## intermetallic W3Ga [#223]
r2SCAN results
remark: without LO-TO splitting
top zone-centre optical mode: 258 1/cm

## calcium lanthanum indium nitride (Ca2LaInN) [#123]
PBEsol results
remark: without LO-TO splitting
top zone-centre optical mode: 234 1/cm

## zinc manganese fluoride (ZnMnF6) [#148]
MACE-MPA-0 (machine-learned potential) results
remark: without LO-TO splitting
top zone-centre optical mode: 566 1/cm

## intermetallic ZrPb2 [#63]
HSE06 results
remark: without LO-TO splitting
top zone-centre optical mode: 158 1/cm